First-principles data

bare Si0.5Ge0.5(100) in the p(2×2) buckled-dimer reconstruction, surface Si atom (bonded to Si and 2 Ge, and to I of the adsorbate; 0.7 Å below the adsorbate-free surface's top heavy atom) beside intact adsorbed SiH2I2, 0.82 nm⁻² coverage; r2SCAN+rVV10 (remark: one random arrangement of the alloy; at best metastable, as a reacted form is lower); Si-Si bond distance 2.34 Å; min. Si-Ge bond distance 2.39 Å; longest Si–Ge bond length 2.51 Å; d(Si–I_ads) 2.84 Å